Computed values

| crystal | case | functional | remark | result |
|---|---|---|---|---|
| Pca2_1 Hf₀.₅Zr₀.₅O₂ (111) slab in vacuum (5 cation layers) | polar axis c, Hf and Zr in alternate planes, with 2 H2O taken up on each face and 1 × (H⁺ taken off on the positive face and H⁺ added on the negative face) per 45 Å² cell | r2SCAN on r2SCAN+rVV10 geometries | not checked against measurements | surface energy (mean of both faces, relative to the crystal and free H2O at 0 K) 0.3 J/m²; energy relative to the bulk monoclinic (P21/c) phase and free H2O at 0 K 150.2 meV per cation; energy of the crystal that it was cut from relative to the bulk monoclinic (P21/c) phase 54.6 meV per cation; energy change from the bare film (per cell, taking up H2O, negative if favorable) -6.098 eV |
| Pbcn HfO₂ (111) slab in vacuum (5 cation layers) | indexed on a 4.9 × 5.7 × 5.2 Å cell, bare | PBEsol on r2SCAN+rVV10 geometries | not checked against measurements | surface energy (mean of both faces) 1.4 J/m²; energy relative to the bulk monoclinic (P21/c) phase 544.9 meV per cation; energy of the crystal that it was cut from relative to the bulk monoclinic (P21/c) phase 133.1 meV per cation; magnitude of the difference between its faces' vacuum levels 0.00 eV |
| vacuum-separated ZrO₂ (110) slab containing 4 cation layers and constructed from the monoclinic structure (space group P21/c) | bare | HSE06 on r2SCAN+rVV10 geometries | not checked against measurements | surface energy (mean of both faces) 1.3 J/m²; energy relative to the bulk monoclinic (P21/c) phase 786.0 meV per cation; magnitude of the difference between its faces' vacuum levels 0.00 eV |
| free-standing rutile (P42/mnm) TiO₂(100) slab with 6 cation layers | 2×2 cell, with 3 HF taken up on each face per 54 Å² cell | LDA on r2SCAN+rVV10 geometries | not checked against measurements | surface energy (mean of both faces, relative to the crystal and free HF at 0 K) -0.4 J/m²; energy change from the bare film (per HF taken up, negative if favorable) -1.634 eV |
| 6-cation-layer free-standing (10-10) slab of hexagonal wurtzite AlN (P63mc) | 2×1 cell, with 1 H2O taken up on each face per 31 Å² cell | r2SCAN+rVV10 | this method missed its lab check | surface energy (mean of both faces, relative to the crystal and free H2O at 0 K) 0.6 J/m²; energy change from the bare film (per H2O taken up, negative if favorable) -3.967 eV |